A neutral Pt-site vacancy in cubic CaLaPt4 (space group F-43m, cubic) (vs. pure elements, 24 atoms/cell) was studied in LDA (remark: doubtful: it includes the strain energy of another functional's geometry), where its formation energy equals 2.8 eV. A neutral Cd-site vacancy (4-fold site) in orthorhombic Cd2OS (space group Pnma, orthorhombic) (vs. pure elements, 32 atoms/cell) was studied in r2SCAN+D4, where its formation energy equals 4.1 eV. A neutral Ag-on-Pd antisite (site 2 of 5) in MnPd14Ag (space group P4/mmm) (32-atom cell, from the pure elements) was studied in MS-PBEl (remark: doubtful: it includes the strain energy of another functional's geometry), where its formation energy equals -0.1 eV. Within r2SCAN, a neutral Sr-site vacancy (15-fold site) in triclinic AlSr3Zn3 (space group P-1, triclinic) (vs. pure elements, 28 atoms/cell) is found to have a formation energy of 2.1 eV. Within MACE-MPA-0 (machine-learned potential), a neutral C-site vacancy in rhombohedral CCrN4Ti4 (space group R-3m, rhombohedral) (vs. pure elements, 40 atoms/cell) is found to have a formation energy of 1.3 eV. A neutral Se-site vacancy (site 4 of 6) in triclinic Cd5Se6Zn (space group P1, triclinic) (vs. pure elements, 24 atoms/cell) was studied in MACE-MPA-0+D3(BJ) (machine-learned potential), where its formation energy equals 2.8 eV. A neutral Ti vacancy in HfTiSb (space group P4/nmm) (24-atom cell, from the pure elements) was studied in HSE06 (remark: doubtful: it includes the strain energy of another functional's geometry), where its formation energy equals 1.5 eV. Within mBEEF, a neutral Sb-site vacancy (next to 1 Ga and 3 In) in monoclinic As3GaIn4Sb2 (space group Cm, monoclinic) (vs. pure elements, 30 atoms/cell) (remark: doubtful: it includes the strain energy of another functional's geometry) is found to have a formation energy of 2.0 eV. A neutral Al-on-Ga antisite (site 4 of 4) in InGa4Al3N8 (space group Cm) (32-atom cell, from the pure elements) was studied in LDA (remark: doubtful: it includes the strain energy of another functional's geometry), where its formation energy equals -1.9 eV. Within PBEsol, a neutral C-on-Si antisite (site 6 of 10) in GeSi13C2 (space group Cm) (32-atom cell, from the pure elements) is found to have a formation energy of 1.1 eV. Within r2SCAN, a neutral La-site vacancy (next to 4 La and 12 Pd) in monoclinic CuLa3Pd8 (space group Cm, monoclinic) (vs. pure elements, 36 atoms/cell) is found to have a formation energy of 2.6 eV. A neutral S-site vacancy (site 3 of 4) in hexagonal Mo2S8SnW (space group P-6m2, hexagonal) (vs. pure elements, 48 atoms/cell) was studied in SevenNet-0+D3(BJ) (machine-learned potential), where its formation energy equals 3.3 eV. Within r2SCAN, a neutral Ga antisite on the In site in tetragonal ordered In0.5Ga0.5As (space group P-4m2, tetragonal) (vs. pure elements, 32 atoms/cell) is found to have a formation energy of -0.1 eV. Within r2SCAN, the neutral Sn self-interstitial in tetragonal CaNSnY2 (space group P4/mmm, tetragonal) (vs. pure elements, 30 atoms/cell) is found to have a formation energy of 2.0 eV. A neutral B interstitial defect in trigonal NO2Ti6 (space group P-31m, trigonal) (vs. pure elements, 27 atoms/cell) was studied in HSE06 (remark: doubtful: it includes the strain energy of another functional's geometry), where its formation energy equals -0.7 eV. Within HSE06, the neutral Ga self-interstitial in tetragonal Al3As2GaSb2 (space group P-4m2, tetragonal) (vs. pure elements, 32 atoms/cell) (remark: doubtful: it includes the strain energy of another functional's geometry) is found to have a formation energy of 2.6 eV.